1. bare Ru(0001) compared with β-Si₃N₄(0001) terminated by 6.0 OH and 6.0 NH groups per nm², initial uptake of tricarbonyl(trimethylenemethane)ruthenium after the inhibitor (dimethylamino)trimethylsilane (100 Pa; a layer with a one-molecule gap in each cell wherever it stays), under 10 Pa of precursor: transition-state theory on r2SCAN+rVV10 (no better than guessing on published processes) (remark: this method missed its lab check on sticking probabilities; first steps on ideal surfaces, not a film's selectivity; the limits are for a further step that takes 1 s or no time; the slab has a lower form; this approach missed its lab check on selectivity; uptake on Ru(0001) may be too high; uptake on hydroxylated Si3N4 is rough) lower limit of lg of the ratio of uptake rates, Ru(0001) over hydroxylated Si₃N₄, at 350 °C 11.2, upper end of the estimated range of log10 of the Ru(0001) versus hydroxylated Si₃N₄ uptake-rate ratio at 350 °C 12.9